DFT results

1. prereaction complex for the ligand exchange MoF6(g) + SiH3N(CH3)2(g) → Mo(N(CH3)2)F5(g) + SiH3F(g), calculated as a singlet: PBE0-D3(BJ)//ωB97X-D3(BJ) (remark: not checked against measurements) ΔH(298 K) relative to separated reactants -29.3 kJ/mol
2. product complex of the vapor-phase ligand redistribution GaF3 + BH3 → GaHF2 + BH2F, calculated as a singlet: PW6B95-D3(BJ)//ωB97X-D3(BJ) (remark: not checked against measurements) ΔH(298 K) relative to separated reactants -185.3 kJ/mol
3. the product complex of the gas-phase ligand exchange PtCl2(CO)2 + Zn(C2H5)2 → Pt(C2H5)Cl(CO)2 + Zn(C2H5)Cl, singlet: ωB97M-V//ωB97X-D3(BJ) (remark: not checked against measurements) ΔH(298 K) relative to separated reactants -164.6 kJ/mol
4. product-complex minimum on the gas-phase potential energy surface for the protolysis Ir(CH2CHCH2)(CO)3 + HCOOH → Ir(HCOO)(CO)3 + CH3CHCH2, calculated as a singlet: PW6B95-D3(BJ)//ωB97X-D3(BJ) (remark: not checked against measurements) ΔH(298 K) relative to separated reactants -55.9 kJ/mol
5. the reactant complex of the gas-phase abstraction Zn(CH3)2 + CH3 → Zn(CH2)(CH3) + CH4, doublet: r2SCAN-D4//ωB97X-D3(BJ) (remark: not checked against measurements) ΔH(298 K) relative to separated reactants -12.8 kJ/mol
6. the reactant complex of the gas-phase protolysis ZrF4 + N2H4 → Zr(NH2NH)F3 + HF, singlet: r2SCAN-D4//ωB97X-D3(BJ) (remark: not checked against measurements) ΔH(298 K) relative to separated reactants -98.9 kJ/mol
7. product complex of the vapor-phase ligand redistribution TaBr5 + AlCl3 → TaBr4Cl + AlBrCl2, calculated as a singlet: ωB97M-V//ωB97X-D3(BJ) (remark: not checked against measurements) ΔH(298 K) relative to separated reactants -99.8 kJ/mol
8. product-complex minimum on the gas-phase potential energy surface for the protolysis Rh(CH2CHCH2)3 + HCOOH → Rh(CH2CHCH2)2(HCOO) + CH3CHCH2, calculated as a singlet: r2SCAN-D4//ωB97X-D3(BJ) (remark: not checked against measurements) ΔH(298 K) relative to separated reactants -58.9 kJ/mol